At the MACE-MPA-0 (machine-learned potential) level, Al₄Pt₂W [R3̄m] shows an energy of formation of -0.64 eV/atom. At the PBEsol level, PtSi₄Ti₃ [Pm] shows an energy of formation of -0.66 eV/atom. At the AM05 level, Ag₂CoNi [P6̄m2] (remark: doubtful: it includes the strain energy of another functional's geometry) shows an energy of formation of 0.39 eV/atom. At the HSE06 level, BaCd₂Pd [Cmcm] (remark: doubtful: it includes the strain energy of another functional's geometry) shows an energy of formation of -0.55 eV/atom. At the r2SCAN+rVV10 level, GeSnTe₄ [Cmc2₁] shows an energy of formation of -0.07 eV/atom. At the PBEsol level, Fe2S3 [P-31c] shows an energy of formation of -0.53 eV/atom. According to PBEsol, Fe₂O₆SrZr [P4/mmm] has an energy of formation of -2.10 eV/atom. According to LDA, Al₄CuIr₃ [I4/mmm] (I4/mmm site ordering, fraction of unlike pairs = 42%) (remark: doubtful: it includes the strain energy of another functional's geometry) has an energy of formation of -0.82 eV/atom. At the WC level, Ag₂Ni₅Zr [I4/mmm] (remark: doubtful: it includes the strain energy of another functional's geometry) shows an energy of formation of -0.10 eV/atom. At the HSE06 level, O₆SnY₂Zn [C2/m] shows an energy of formation of -2.63 eV/atom. According to PBEsol, C₃GaTi₄ [P6₃/mmc] has an energy of formation of -0.90 eV/atom. According to r2SCAN, HfLiNaO₆Te [R3] has an energy of formation of -2.32 eV/atom. According to PBEsol, Hf2FeIn [P4/mmm] has an energy of formation of -0.24 eV/atom. According to PET-OMat-S (machine-learned potential), Mn3Pb [Pm-3m] (remark: not the ground state) has an energy of formation of 0.44 eV/atom. According to optB86b-vdW, BaTiAs2O8 [P-3] has an energy of formation of -2.22 eV/atom. According to PBEsol, Al₄CuIrNi₄ [Cm] has an energy of formation of -0.59 eV/atom. According to rMS-RPBEl, GaNi₇ [I4/mmm] (remark: doubtful: it includes the strain energy of another functional's geometry) has an energy of formation of -0.15 eV/atom. At the HSE06 level, S₆SeTeTi₄ [P3m1] (remark: doubtful: it includes the strain energy of another functional's geometry) shows an energy of formation of -1.34 eV/atom. According to optPBE-vdW, BeCu₂PbTe₄ [Ama2] (remark: doubtful: it includes the strain energy of another functional's geometry) has an energy of formation of -0.12 eV/atom. According to PET-OMAD-S (machine-learned potential), Mg3SnSe2Te2 [P4/mmm] has an energy of formation of -0.80 eV/atom. According to SCAN+rVV10, AsNa₂O₄Y [P2/m] (remark: doubtful: it includes the strain energy of another functional's geometry) has an energy of formation of -2.24 eV/atom. At the r2SCAN+rVV10 level, I₂Sr₂Te [P3̄m1] shows an energy of formation of -2.13 eV/atom. According to PBEsol, HgPbSe₂ [C2/m] has an energy of formation of -0.30 eV/atom. According to r2SCAN, Fe₂Hf₂In [P4/mbm] (remark: doubtful) has an energy of formation of -0.15 eV/atom. According to LDA, CGe₅PbSi₅ [P3m1] (remark: doubtful: it includes the strain energy of another functional's geometry) has an energy of formation of 0.32 eV/atom. At the WC level, As₂N₂Nb₃Ta [Cm] (remark: doubtful: it includes the strain energy of another functional's geometry) shows an energy of formation of -0.76 eV/atom. As measured, VC (cubic face-centered, Fm-3m) has a formation enthalpy of -24.1 kcal/mol, or -0.523 eV/atom. At the r2SCAN level, vanadium carbide [P6₃/mmc] (wurtzite starting geometry) shows an energy of formation of -0.52 eV/atom. At the MACE-MPA-0 (machine-learned potential) level, iron tetraphosphide [C222₁] shows an energy of formation of -0.40 eV/atom. According to AM05, AsO₈VY₂ [I4̄] has an energy of formation of -2.64 eV/atom. As measured, C2HgN2S2 (C2/m) has a formation enthalpy of 48 kcal/mol (thiocyanate, single crystal). According to SevenNet-l3i5+D3(BJ) (machine-learned potential), C2HgN2S2 [C2/m] has an energy of formation of 0.22 eV/atom. At the HSE06 level, Br₂Cl₂K₂Zn [I4/mmm] (remark: doubtful: it includes the strain energy of another functional's geometry) shows an energy of formation of -1.62 eV/atom. At the TM level, Cu2CdSiTe4 [Ama2] (remark: doubtful: it includes the strain energy of another functional's geometry) shows an energy of formation of -0.04 eV/atom.